DFT results

* NiGe (nickel germanide), slab cut parallel to the (10-10) plane, t ≈ 10 Å, outermost Ni atoms replaced with Ru: LDA work function 4.5 eV
* intermetallic YAg2GaAl (space group #129), (100) facet, 4.1-Å-thick slab: PBEsol work function 4.2 eV
* intermetallic Au9Sn (space group #12), (100) facet, 9.3-Å-thick slab: PBEsol (remark: doubtful) work function 5.1 eV
* LaAuGe (lanthanum gold germanide) (space group #187), (11-20) facet, 4.4-Å-thick slab: r2SCAN work function 3.6 eV
* Zr2NbSi2 (space group P4/mbm), (101) surface, 11.4 Å film: HSEsol work function 3.7 eV
* MgSc4Ag, (101) film, about 13 Å thick, with Zr for the outermost Sc: vdW-DF-C09 work function 3.0 eV
* Ir2LaGeP (space group #129), (100) facet, 8.3-Å-thick slab: HSE06 work function 3.9 eV
* NbMoSi (niobium molybdenum silicide) (space group #62), (001) facet, 4.0-Å-thick slab: r2SCAN+rVV10 work function 4.4 eV